DFT results

[VASP (PBEsol, Makov-Payne)] 2Y–vacancy complex in polar HfO2 (four-coordinated vacancy site, Δμ(O) = −3 eV): first-electron trap depth = 1.47 eV, photoionization energy of the first trapped electron = 2.53 eV, effective correlation energy U = 0.546 eV